Computed values

When SiP3H (R3, No. 146) is calculated with r²SCAN, the electronic permittivity is 9.06, the lowest optical vibration at Γ is 227 cm⁻¹, the highest vibration at Γ, with the longitudinal shift is 2229 cm⁻¹ and the polar coupling factor 1/ε∞ − 1/ε0 is 0.0097.

When V2Ga4O11 (P2_13, No. 198) is calculated with r²SCAN, the electronic permittivity is 3.26, the lowest optical vibration at Γ is 26 cm⁻¹ and the highest vibration at Γ, with the longitudinal shift is 1088 cm⁻¹.

When Zr3SeS5 (P31m, No. 157) is calculated with r²SCAN, the electronic permittivity is 8.49.

When ordered CsSn2.5Si1.5B8N8F12 (P1, No. 1) is calculated with HSE, the electronic permittivity is 2.39, the lowest optical vibration at Γ is 5 cm⁻¹ and the highest vibration at Γ, with the longitudinal shift is 1552 cm⁻¹.

We ran r2SCAN0 on ReRb3O5 (P2_1, No. 4) and found that its electronic permittivity is 2.46, its lowest optical vibration at Γ is 28 cm⁻¹ and its highest vibration at Γ, with the longitudinal shift is 928 cm⁻¹.

We ran r2SCANh on RuSn2In4Si2O9 (I4/mmm, No. 139) and found that its electronic permittivity is 5.59, its lowest optical vibration at Γ is 56 cm⁻¹ and its highest vibration at Γ, with the longitudinal shift is 911 cm⁻¹.

When ordered Cd0.75Zn0.25Se (P-43m, No. 215) is calculated with HSEsol, the electronic permittivity is 6.28, the lowest optical vibration at Γ is 46 cm⁻¹ and the highest vibration at Γ, with the longitudinal shift is 224 cm⁻¹.

We ran r2SCANh on HgZn3Si4As8 (P-4) and found that its electronic permittivity is 10.96, its lowest optical vibration at Γ is 45 cm⁻¹ and its highest vibration at Γ, with the longitudinal shift is 422 cm⁻¹.

When NbKO2F2 (Ama2, No. 40) is calculated with r²SCAN, the electronic permittivity is 3.18, the lowest optical vibration at Γ is 32 cm⁻¹, the highest vibration at Γ, with the longitudinal shift is 896 cm⁻¹ and the mean frequency of the polar vibrations is 33 cm⁻¹.

We ran HSE06, on the structure from r2SCAN on Ru2BaO6 (P-31m, No. 162) and found that its electronic permittivity is 6.21.

When W3Lu2O12 (Ia-3d, No. 230) is calculated with r2SCANh, the electronic permittivity is 2.80, the lowest optical vibration at Γ is 22 cm⁻¹ and the highest vibration at Γ, with the longitudinal shift is 1015 cm⁻¹.

We ran HSE on NaAgTa2N4 (P-3m1) and found that its electronic permittivity is 8.13, its lowest optical vibration at Γ is 25 cm⁻¹ and its highest vibration at Γ, with the longitudinal shift is 746 cm⁻¹.

We ran r2SCANh on CdTa2O6 (R3) and found that its electronic permittivity is 4.77, its lowest optical vibration at Γ is 63 cm⁻¹ and its highest vibration at Γ, with the longitudinal shift is 970 cm⁻¹.

We ran r2SCANh on MoTiLi2O6 (R3, No. 146) and found that its electronic permittivity is 4.29, its lowest optical vibration at Γ is 212 cm⁻¹ and its highest vibration at Γ, with the longitudinal shift is 884 cm⁻¹.

When Ti2YLaO5S2 (I4mm, No. 107) is calculated with r²SCAN, the electronic permittivity is 6.20, the lowest optical vibration at Γ is 66 cm⁻¹ and the highest vibration at Γ, with the longitudinal shift is 1025 cm⁻¹.

We ran HSE on wolframite-type TaInO4 and found that its electronic permittivity is 4.24, its lowest optical vibration at Γ is 109 cm⁻¹ and its highest vibration at Γ, with the longitudinal shift is 831 cm⁻¹.